Calculated properties

We ran DFT (r2SCAN) on the (100) facet of tetragonal HfPd4Au4 (space group I4/mmm) (d_slab = 8.6 Å) and found that its density of states within about 0.2 eV of the Fermi level is 0.346 states/eV per atom. We ran DFT (PBEsol) on tetragonal Sr2ZrS2Te2 (space group I4/mmm) and found that its calculated band gap is 0.00 eV. When a neutral F vacancy (next to 2 V) in Rb2VF4 (space group I4/mmm) (28-atom cell) is calculated with DFT (r2SCAN), the net spin moment of the cell is 1 μB and the largest spin moment on one atom is 2.512 μB. When the (11-20) surface of LiSnBr3 (space group R3c) (14.4 Å film) is calculated with BEEF-vdW (remark: doubtful: it includes the strain energy of another functional's geometry), the surface energy is 0.16 J/m². When a neutral native lead interstitial (Pb_i) in tetragonal Pt5PbSi (space group P4/mmm) (28-atom supercell, referenced to the pure elements) is calculated with hybrid DFT (HSE06) (remark: doubtful: it includes the strain energy of another functional's geometry), the defect formation energy is 3.82 eV. When monoclinic ScBiO4 (space group P2/c) is calculated with r2SCAN-L (remark: doubtful: it includes the strain energy of another functional's geometry), the energy of formation is -2.11 eV per atom. When a neutral gold-site vacancy (VAu) in rhombohedral Ba2AuO2I (space group R-3m) (24-atom supercell) is calculated with DFT (r2SCAN), the net spin moment of the cell is 1 μB and the largest spin moment on one atom is 0.105 μB. When the (10-10) facet of trigonal Y2ZrZn3 (space group P-3m1) (d_slab = 8.4 Å) is calculated with AM05, the work function is 2.24 eV.